[DFT (r2SCAN)] Cu substituting for Co at the Σ11 (113)[11̄0] symmetric tilt grain boundary in fluorite CoSi₂, 1.07 solute atoms/nm² (remark: not checked against measurements; the solute's site lies off the boundary plane): segregation energy from the same sort of site in bulk CoSi2 (negative if bound) (most stable site) = -0.01 eV